{"formula": "the gas-phase reaction CrO2(OtBu)2 → CrO2(OtBu) + OtBu", "xc": "CCSD(T)//PBE0-D3(BJ)", "remark": "not checked against measurements", "bond dissociation enthalpy (BDE) at 298 K [kJ mol⁻¹]": 327.3}
{"formula": "gaseous Mg(SMe)2⁻", "case": "doublet, anion of: bis(methanethiolato)magnesium", "xc": "ωB97X-D3(BJ)", "ZPVE [eV]": 2.108}
{"formula": "silicon carbide (SiC)", "sg": "F-43m, No. 216", "case": "glide on (111) with slip vector 1/6[11-2], glide set, εzz = −3% with z normal to the slip plane, energies as enthalpies at the resulting constant σzz", "xc": "r2SCAN meta-GGA", "slip vector magnitude [angstrom]": 1.778}
{"formula": "body-centered cubic Mo0.667Re0.333 random alloy midway through 1/2[1-11] slip on the (110) plane", "case": "without solute segregation", "xc": "PBEsol on r2SCAN geometries", "remark": "not checked against measurements", "generalised stacking fault energy [mJ/m²]": 1111}
{"formula": "atomistic model 2 of the all-amorphous HfO2-on-SiO2 stack", "case": "mean line of the regular Si atoms inside the amorphous SiO2 in a stack", "xc": "r2SCAN ΔSCF on HSE06 geometries", "remark": "one small model of the interface", "Si 2p binding energy relative to the valence band maximum of amorphous HfO2, calibrated to one measured peak [eV]": 100.94}
{"formula": "amorphous 5:1:6 indium-gallium-zinc oxide", "case": "O atom (bonded to 4 In; 3.90 Å from the defect) at interstitial H (charge -1; as a hydroxyl; nearest metals In at 2.6 Å, In at 2.7 Å, In at 2.7 Å, Zn at 2.8 Å and Ga at 2.9 Å)", "xc": "HSE06 on r2SCAN geometries", "remark": "such values missed their lab check; a learned potential made the glass; metals trap two of the electrons, and in HSE06 such forms are almost never as stable as charge +1; includes a lasting rearrangement of the glass", "NQCC C_Q for ¹⁷O [MHz]": -1.91}
{"formula": "gaseous AlCl(OH)", "case": "name: chloro(hydroxo)aluminium", "xc": "binary-encounter-Bethe (BEB) theory on Hartree-Fock orbitals with an ωB97M-V threshold", "remark": "not checked against measurements", "total electron-impact ionization cross section at 10 eV [Å²]": 0.237, "total electron-impact ionization cross section at 12 eV [Å²]": 0.519, "total electron-impact ionization cross section at 15 eV [Å²]": 1.37, "total electron-impact ionization cross section at 20 eV [Å²]": 3.21, "total electron-impact ionization cross section at 30 eV [Å²]": 5.60, "total electron-impact ionization cross section at 50 eV [Å²]": 7.42}
{"formula": "Al(CH3)3 adsorbed on Al/Sc-terminated Al3Sc(111) precovered with 10.3 Sc per nm²", "case": "1.16 nm² cell", "xc": "rev-vdW-DF2", "remark": "the surface itself rearranges; the program warned about an electronic state", "Bader charge on the adsorbate (net) [e]": -1.66, "ΔWF on adsorption [eV]": -0.51, "largest harmonic frequency of the adsorbed species [cm^-1]": 2997}
{"formula": "MoOI3 adsorbed on Mo(110) precovered with 14.3 Si per nm²", "case": "1.12 nm² cell", "xc": "optB88-vdW//rev-vdW-DF2", "remark": "the same calculation in rev-vdW-DF2 missed its lab check on clean surfaces; an adsorbed state may be short-lived", "ΔE_ads relative to the clean surface (positive = weaker adsorption) [eV]": 3.70}
{"formula": "Ru(0001) (clean surface)", "case": "O atom (in OH; bonded to H, and to 3 Ru of the surface) of reacted MeSO3H (split into CH3O2S (on Ru) and OH (on Ru)), at a coverage of 0.99/nm²", "xc": "RPBE ΔSCF on r2SCAN+rVV10 geometries", "remark": "its lab check passed, but had no case like this; other products may be lower", "binding energy of the O 1s photoemission line (zero at the Fermi level, calibrated using one measured line) [eV]": 531.41}
{"formula": "PdAl", "sg": "P213, No. 198", "case": "(100) surface plane, outer planes as cut: AlPd/AlPd/Al/Pd at depths of 0.0/1.5/2.4/2.5 Å", "xc": "rev-vdW-DF2", "remark": "not checked against measurements", "work function [eV]": 4.7}
{"formula": "bare W(110) slab", "case": "reaction Hf(NEtMe)4 → C12H31HfN4* + H* (by C-H scission; Hf(NEtMe)4 = tetrakis(ethylmethylamido)hafnium) at a full inhibitor layer of pyridine (bound by pyridine → C5H4N* + ½ H2; 4.7 per nm²), less one molecule per cell,, 1.48 nm² slab cell, gas phase at 10 Pa", "xc": "transition-state theory on r2SCAN+rVV10", "remark": "not checked against measurements; assumes that the H is carried off; the inhibitors move aside, over an unknown barrier; with estimated vibrations", "log10 of the net rate per site in s⁻¹ at 150 °C, for this reaction in the absence of competing ones": -10.7, "log10 of the net rate per site in s⁻¹ at 250 °C, for this reaction in the absence of competing ones": -10.1, "log10 of the net rate per site in s⁻¹ at 350 °C, for this reaction in the absence of competing ones": -9.6}
{"formula": "SiCl3CH3(ads) → SiCl2CH3(ads) + Cl(ads) on Si-terminated TaSi2(10-12)", "xc": "rev-vdW-DF2", "remark": "this method missed its lab check", "transition-state energy relative to the adsorbed reactant [eV]": 0.57, "ETS − E(gas-phase reactant) [eV]": 0.13}
{"formula": "ferroelectric orthorhombic hafnium oxide", "case": "substitutional potassium impurity at the hafnium site", "xc": "DD-RSH-CAM", "shortest K–O bond length, q = -2 [angstrom]": 2.29, "potassium displacement from the lattice site in the -2 charge state [angstrom]": 0.16, "shortest K–O bond length, q = -3 [angstrom]": 2.28, "potassium displacement from the lattice site in the -3 charge state [angstrom]": 0.09}
{"formula": "Rh(111) (clean surface)", "case": "F atom (bonded to 2 Rh of the surface) of reacted ClF3 (split into Cl (on Rh) and 3 × F (on Rh)), at a coverage of 1.01/nm²", "xc": "PBEsol ΔSCF on r2SCAN+rVV10 geometries", "remark": "its lab check passed, but had no case like this; other products may be lower", "binding energy of the F 1s photoemission line (zero at the Fermi level, calibrated using one measured line) [eV]": 682.62}
{"formula": "Ne + Na system (two neutral atoms in free space)", "case": "most stable electronic state found, E = 0 for the dissociated atoms", "xc": "scalar-relativistic PBE0", "remark": "not checked against measurements", "interaction energy at a separation of 1.4 Å [eV]": 5.021, "interaction energy at a separation of 1.5 Å [eV]": 3.145, "interaction energy at a separation of 1.6 Å [eV]": 1.995, "interaction energy at a separation of 1.8 Å [eV]": 0.852, "interaction energy at a separation of 2 Å [eV]": 0.408, "interaction energy at a separation of 2.2 Å [eV]": 0.225}
{"formula": "gaseous GeCl3(NHtBu)", "xc": "PBE0-D3(BJ)", "dipole moment of the molecule, μ [D]": 3.14, "HOMO energy level [eV]": -7.64, "theoretical HOMO-LUMO energy gap [eV]": 6.15, "zero-point energy (ZPE) [kJ mol⁻¹]": 375.4, "standard-state entropy at 298 K [J/(mol K)]": 472, "harmonic wavenumber of the strongest infrared band [cm^-1]": 437}
{"formula": "bare Cu(111) slab", "case": "reaction SiMe3Cl → SiMe3* + Cl* (SiMe3Cl = chlorotrimethylsilane), in-plane cell area 0.88 nm²", "xc": "optB88-vdW//r2SCAN+rVV10", "remark": "r2SCAN+rVV10 missed its lab check on barriers", "barrier height measured from the adsorbed state [eV]": 1.07, "ΔETS (vs. separated reactants) [eV]": 0.53}
{"formula": "monoclinic P21/c phase of Hf0.5Zr0.5O2 with 4.69% uncompensated vacancies on the O sublattice", "case": "fully relaxed Hf16Zr16O61 supercell, one special quasi-random structure", "xc": "HSE06 hybrid DFT", "remark": "not checked against measurements", "theoretical band gap (counting any defect levels) [eV]": 1.6}
{"formula": "a-In-Zn-O (cation ratio In:Zn = 1:5)", "case": "O atom (bonded to 4 Zn; 3.43 Å from the defect) at an O vacancy holding one H (charge -1; as H on metal; the missing O was bonded to 4 Zn; nearest metals Zn at 1.8 Å, Zn at 1.9 Å, Zn at 2.1 Å, Zn at 2.7 Å and Zn at 3.1 Å)", "xc": "r2SCAN meta-GGA", "remark": "not checked against measurements; a learned potential made the glass; it may ionize in a larger cell; metals trap two of the electrons, and in HSE06 such forms are almost never as stable as charge +1; without the cell's charged background, about 0.2 eV higher per unit of positive charge; with the core hole its sign may differ", "O 1s binding energy shift without final-state effects, relative to the O average in the defect-free film [eV]": -0.06, "initial-state chemical shift of the O 1s XPS binding energy from the same atom's defect-free value [eV]": -0.02}
{"formula": "gas-phase OH⁺ formation via e⁻ + SiH2(OH) → SiH2 + OH⁺ + 2e⁻", "xc": "B2GP-PLYP-D3(BJ)//ωB97X-D3(BJ)", "remark": "not checked against measurements", "reaction threshold energy from thermochemistry at 0 K [eV]": 17.23}
{"formula": "zinc-blende AlAs", "sg": "F-43m", "case": "Be on Al's site", "xc": "DD-RSH-CAM", "shortest Be–As bond length, q = -1 [angstrom]": 2.31, "beryllium displacement from the lattice site in the -1 charge state [angstrom]": 0.04}
{"formula": "amorphous 1:1:2 indium-gallium-zinc oxide", "case": "Zn atom (bonded to 4 O; 3.38 Å from the defect) at an O vacancy holding one H (charge -1; as H on metal; the missing O was bonded to 1 In, 1 Ga and 2 Zn; nearest metals Zn at 2.0 Å, Ga at 2.0 Å, In at 2.1 Å, Zn at 2.3 Å and Zn at 3.4 Å)", "xc": "r2SCAN meta-GGA", "remark": "such values missed their lab check; a learned potential made the glass; it may ionize in a larger cell; metals trap two of the electrons, and in HSE06 such forms are almost never as stable as charge +1", "⁶⁷Zn quadrupole coupling constant (C_Q) [MHz]": 25.0, "electric field gradient asymmetry parameter": 0.40}
{"formula": "perovskite BaTiO3 with 1 Sn for Ti in 8 formula units", "case": "stress-free, space group R3m, pseudocubic axes a ≤ b ≤ c", "xc": "DFT (PBEsol)", "remark": "the same calculation in r2SCAN+rVV10 missed its lab check; the cell is polar, so this may be a frozen ferroelectric's response", "soft-mode frequency along the a axis [cm^-1]": 147, "frequency of the b-polarised soft phonon [cm^-1]": 147, "soft-mode frequency along the c axis [cm^-1]": 147, "ratio of the soft-mode dielectric strength to the ionic permittivity along a": 0.11, "relative weight of the soft mode in the phonon part of the permittivity (E ∥ b)": 0.11, "fractional soft-mode contribution to ε_ion along c": 0.11}